TaMo5W3 in No. 44; r2SCAN meta-GGA; volume: 16 Å³/atom
Mn5Ni in No. 38; GGA-PBEsol; volume: 10 Å³/atom
RhPtAl2 in Fm-3m; SCAN+rVV10; volume: 13 Å³/atom
TaAg8 in I4/mmm, at 8 GPa; r2SCAN meta-GGA; volume: 16 Å³/atom